According to GGA-PBEsol, the (10-10) surface of C14 ZrMn2 (space group P63/mmc) (8.4 Å film) has a vacuum work function of 3.6 eV.
Experimentally, Rh (fcc, Fm-3m) has a work function of 4.9 eV. According to GGA-PBEsol, the (311) surface of elemental rhodium (Rh) (thickness t = 8.0 Å) has a vacuum work function of 4.9 eV.
At the RPBE+D3+SOC level, a thin (0001)-oriented layer of metallic silver (Ag) (~10 Å thick) shows a vacuum work function of 4.2 eV.
According to GGA-PBEsol, the (11-20) surface of V2STe2 (space group P-6m2, no. 187) (thickness t = 5.6 Å) has a vacuum work function of 5.0 eV.
According to GGA-PBEsol, the (010) surface of Ta2MoCN2 (space group Amm2, no. 38) (thickness t = 9.1 Å) has a vacuum work function of 4.4 eV.
According to GGA-PBE, an ultrathin sheet of HfSnSeS3 has a vacuum work function of 6.5 eV.
At the rev-vdW-DF2 level, a thin (110)-oriented layer of RuIrSi2 (~15 Å thick) shows a vacuum work function of 5.0 eV.
According to GGA-PBEsol, the (001) surface of B20 CoGe (space group P213) (11.6 Å film) has a vacuum work function of 4.6 eV.
According to GGA-PBE, a thin (0001)-oriented layer of FeCo2 (film thickness ~12 Å, {111}-oriented with respect to the parent cubic axes, Pd in place of the outermost Co) has a vacuum work function of 4.8 eV.
Experiment gives Te (A8, P3121) a work function of 4.76 eV (photoelectric). At the GGA-PBEsol level, the (10-11) surface of trigonal tellurium (space group P3_121, no. 152) (thickness t = 9.5 Å) shows a vacuum work function of 4.5 eV.
According to GGA-PBEsol, I substituting for Se in a sheet of WSSe (1 in 12) (remark: doubtful) has a vacuum work function of 4.3 eV.
At the GGA-PBE level, the (100) surface of SrGa4 (space group I4/mmm, no. 139) (thickness t = 4.4 Å) shows a vacuum work function of 3.8 eV.
At the optB88-vdW level, the (001) surface of TiNbN2 (space group I41/amd) (4.3 Å film) shows a vacuum work function of 3.3 eV.
According to GGA-PBEsol, the (010) surface of TaNb2N3 (space group Amm2, no. 38) (thickness t = 4.4 Å) has a vacuum work function of 4.0 eV.
At the GGA-PBE level, the (110) surface of PtNi5 (space group Pmmm, no. 47) (thickness t = 6.3 Å) shows a vacuum work function of 5.1 eV.
At the GGA-PBE level, the (100) surface of VWN2 (space group Imm2) (8.5 Å film) shows a vacuum work function of 4.5 eV.
At the GGA-PBEsol level, the (110) surface of quaternary Heusler VFeCoAl (thickness t = 8.0 Å) shows a vacuum work function of 4.8 eV.
At the GGA-PBEsol level, the (010) surface of FeB-type titanium monosilicide (space group Pnma, no. 62) (thickness t = 7.2 Å) shows a vacuum work function of 4.0 eV.
At the WC level, the (11-20) surface of TaAl (space group P-6m2, no. 187) (thickness t = 7.3 Å) shows a vacuum work function of 4.0 eV.
When WN (phase not stated) is measured, the work function is 5 eV (capacitor top electrode material). According to GGA-PBE, the (11-20) surface of hexagonal tungsten mononitride (space group P-6m2, no. 187) (thickness t = 5.7 Å) has a vacuum work function of 4.4 eV.
At the GGA-PBE level, the (110) surface of WNi4 (space group I4/m) (8.0 Å film) shows a vacuum work function of 4.4 eV.
At the DFT-LDA level, the (001) surface of InBi (space group P4/nmm) (15.0 Å film) shows a vacuum work function of 4.6 eV.
According to PW91, the (11-20) surface of Nb2CN (space group P3m1, no. 156) (thickness t = 6.5 Å) has a vacuum work function of 3.8 eV.
At the RPBE level, the (110) surface of Li3In (space group Fm-3m, no. 225) (thickness t = 7.0 Å) shows a vacuum work function of 3.3 eV.
According to DFT-LDA, an ultrathin sheet of TiSnS4 (space group C2/m, no. 12) (2 monolayers) has a vacuum work function of 6.3 eV.
In the lab, Fe (Im-3m) shows a work function of 4.4 eV (photoelectric). At the GGA-PBEsol level, the (0001) surface of hcp elemental iron (space group P6_3/mmc, no. 194) (thickness t = 9.6 Å) (remark: doubtful) shows a vacuum work function of 5.3 eV.
According to r²SCAN, the (001) surface of MoCr2Ge6 (space group C222) (20.0 Å film) (remark: doubtful) has a vacuum work function of 4.5 eV.
At the GGA-PBE level, the (110) surface of VTaC2 (space group P4/mmm, no. 123) (thickness t = 6.5 Å) shows a vacuum work function of 3.8 eV.
At the GGA-PBEsol level, the (10-10) surface of RuNiSi (space group P-62m, no. 189) (thickness t = 5.8 Å) shows a vacuum work function of 5.1 eV.
According to r²SCAN, the (001) surface of MoRuNi (space group C2/m, no. 12) (thickness t = 18.0 Å) has a vacuum work function of 4.8 eV.
According to GGA-PBEsol, the (100) surface of ordered W0.5Mo0.5Si2 (space group C2/m, no. 12) (thickness t = 7.8 Å) has a vacuum work function of 4.5 eV.
At the GGA-PBEsol level, the (001) surface of Zn2Al5 (space group C2/m) (8.3 Å film) shows a vacuum work function of 4.0 eV.